DFT results

| crystal | symmetry | system | theory | result |
|---|---|---|---|---|
| Fe₂Co₃PtNi₆ | No. 6 | - | PBEsol | atomic volume 11.0 Å³ per atom |
| CaCoCrO₄ | No. 62 | - | r²SCAN | maximum local spin moment 2.870 μ_B |
| Th₃Al₂ | No. 127 | +3% biaxial strain in the (001) plane | PET-MAD-S 1.6 (machine-learned potential) | atomic volume 27.8 Å³ per atom |
| LuAlO₃ | No. 194 | -1.5% biaxial strain in the (10-10) plane | PBEsol | E_strain 5.153 meV/atom; mean biaxial stress (tension positive) -4.674 GPa |